{"formula": "sodium thorium tin telluride Na2ThSnTe4", "sg": "No. 10", "xc": "r²SCAN+rVV10", "electrons per atom (filled shells, Te 5s)": 1.7, "band centre from the valence band top (filled shells, Te 5s) [eV]": -10.70, "electrons per atom (filled shells, Te 5p)": 4.6, "band centre from the valence band top (filled shells, Te 5p) [eV]": -2.19}
{"formula": "lithium thallium ruthenium chloride LiTl2RuCl6", "sg": "No. 164", "xc": "r²SCAN+rVV10", "electrons per atom (filled shells, Tl 6s)": 2.0, "band centre from the valence band top (filled shells, Tl 6s) [eV]": -4.16, "electrons per atom (filled shells, Tl 6p)": 0.7, "electrons per atom (filled shells, Ru 4d)": 6.6, "band centre from the valence band top (filled shells, Ru 4d) [eV]": -2.42, "electrons per atom (filled shells, Cl 3p)": 5.4}
{"formula": "C11H7N", "sg": "P21", "xc": "r²SCAN+rVV10", "electrons per atom (filled shells, C 2p)": 2.8, "band centre from the valence band top (filled shells, C 2p) [eV]": -4.83, "electrons per atom (filled shells, H 1s)": 0.7, "band centre from the valence band top (filled shells, H 1s) [eV]": -5.84, "electrons per atom (filled shells, N 2p)": 3.5, "band centre from the valence band top (filled shells, N 2p) [eV]": -3.40}
{"formula": "Sc6GaAl3 intermetallic", "sg": "No. 11", "xc": "r²SCAN", "electrons per atom (filled shells, Al 3p)": 2.5, "band centre from the Fermi level (filled shells, Al 3p) [eV]": -2.26}
{"formula": "NbO2", "sg": "I41/amd", "xc": "r²SCAN", "electrons per atom (filled shells, Nb 4d)": 2.9, "band centre from the Fermi level (filled shells, Nb 4d) [eV]": -5.08, "electrons per atom (filled shells, O 2p)": 4.8, "band centre from the Fermi level (filled shells, O 2p) [eV]": -5.52}
{"formula": "Ca2Cu2Au intermetallic", "sg": "No. 12", "xc": "r²SCAN", "electrons per atom (filled shells, Cu 3d)": 9.9, "band centre from the Fermi level (filled shells, Cu 3d) [eV]": -2.83, "electrons per atom (filled shells, Au 5d)": 9.8, "band centre from the Fermi level (filled shells, Au 5d) [eV]": -5.08}
{"formula": "TiTeSe", "sg": "No. 12", "xc": "r²SCAN+rVV10", "electrons per atom (filled shells, Ti 3d)": 2.7, "band centre from the Fermi level (filled shells, Ti 3d) [eV]": -2.70, "electrons per atom (filled shells, Te 5s)": 1.8, "band centre from the Fermi level (filled shells, Te 5s) [eV]": -11.09, "electrons per atom (filled shells, Te 5p)": 4.3, "band centre from the Fermi level (filled shells, Te 5p) [eV]": -2.61}
{"formula": "Sr2NiRh4Sn3 intermetallic", "sg": "No. 115", "xc": "r²SCAN", "electrons per atom (filled shells, Sn 5p)": 2.8, "band centre from the Fermi level (filled shells, Sn 5p) [eV]": -3.02}
{"formula": "Y5Co2In2 intermetallic", "sg": "No. 2", "xc": "r²SCAN", "electrons per atom (filled shells, In 5p)": 2.4, "band centre from the Fermi level (filled shells, In 5p) [eV]": -1.78}
{"formula": "LuScCoSi2", "sg": "C2/m", "xc": "r²SCAN", "electrons per atom (filled shells, Lu 5d)": 2.3, "band centre from the Fermi level (filled shells, Lu 5d) [eV]": -2.54, "electrons per atom (filled shells, Lu 4f)": 14, "band centre from the Fermi level (filled shells, Lu 4f) [eV]": -4.57, "electrons per atom (filled shells, Sc 3d)": 1.9, "band centre from the Fermi level (filled shells, Sc 3d) [eV]": -2.21}
{"formula": "yttrium copper tin telluride YCuSnTe3", "sg": "No. 11", "xc": "r²SCAN+rVV10", "electrons per atom (filled shells, Y 4d)": 2.0, "electrons per atom (filled shells, Cu 3d)": 9.8, "band centre from the valence band top (filled shells, Cu 3d) [eV]": -2.29, "electrons per atom (filled shells, Sn 5s)": 1.9, "band centre from the valence band top (filled shells, Sn 5s) [eV]": -6.25, "electrons per atom (filled shells, Sn 5p)": 1.8}
{"formula": "La3PtIn intermetallic", "sg": "No. 11", "xc": "r²SCAN", "electrons per atom (filled shells, La 5d)": 2.2, "band centre from the Fermi level (filled shells, La 5d) [eV]": -1.73, "electrons per atom (filled shells, La 4f)": 0.2, "band centre from the Fermi level (filled shells, La 4f) [eV]": -1.74, "electrons per atom (filled shells, Pt 5d)": 8.8, "band centre from the Fermi level (filled shells, Pt 5d) [eV]": -3.77}